DFT (LDA) predicts that ordered Mg0.75Zn0.25S (Cmmm) (remark: doubtful: it includes the strain energy of another functional's geometry) has a ΔEf of -1.34 eV per atom.
DFT-PBEsol gives ordered Sn2.5Si1.5C (R3m) a ΔEf of 0.77 eV per atom.
MACE-MPA-0 (machine-learned potential) gives Zr4AlN3 (Pm-3m) a ΔEf of -0.84 eV per atom.
PET-OMat-S (machine-learned potential) gives ordered Cd0.25Hg0.5Zn0.25S0.25Te0.75 (Amm2) a ΔEf of -0.27 eV per atom.